[PBEsol, harmonic] TaTi2Ge2 [P4/mbm], element: Ge: single-axis r.m.s. vibration amplitude of germanium at 298 K calculated with the PBEsol functional = 0.060 Å
[PBEsol, harmonic] Zr3Ge2 [P4/mbm], element: Ge: single-axis r.m.s. vibration amplitude of germanium at 298 K calculated with the PBEsol functional = 0.065 Å
[PBEsol, harmonic] RhNbGe [Pnma], element: Ge: single-axis r.m.s. vibration amplitude of germanium at 298 K calculated with the PBEsol functional = 0.064 Å
[PBEsol, harmonic] half-Heusler IrNbGe, element: Ge: single-axis r.m.s. vibration amplitude of germanium at 298 K calculated with the PBEsol functional = 0.065 Å